Formula & Symmetry & Case & Theory & Result & measured \\
\hline
Ag₄Au & #166 & - & SCAN & theoretical band gap Eg 0.00 eV & - \\
InAlN2 & R3m & - & revPBE & theoretical minimum direct band gap 0.727 eV & Al0.5In0.5N (alloy, wurtzite, P63mc): optical gap = 2.56 eV (film, sputtered on sapphire, degenerate n-type 10^20-10^21 cm-3, Burstein-Moss shifted) \\
B₂NP & #35 & at 2 GPa & PBE+D3(BJ) & volume 11.8 A^3/atom & - \\
AlScGa₄In₂Se₁₂ & #1 & +1.5% biaxial strain in the (010) plane & PBEsol & hole effective mass (harmonic mean over directions) 0.695 m_e; strain-induced change in total energy 1.764 meV atom⁻¹; avg. in-plane stress (+ = tension) 0.807 GPa & - \\